Computed values

[r²SCAN+rVV10] bare Cu(111), reaction HfCp(NMe2)3 → C11H22HfN3* + H* (by C-H scission; HfCp(NMe2)3 = (cyclopentadienyl)tris(dimethylamido)hafnium) at a full inhibitor layer of thiophene (bound by thiophene → C4H3S* + ½ H2; 4.7 per nm²), less one molecule per cell,, 1.48 nm² cell: qB(reacting Cu, TS) from Bader charge analysis = 0.06 e, qB(reacting C, TS) from Bader charge analysis = 0.56 e, qB(reacting H, TS) from Bader charge analysis = -0.23 e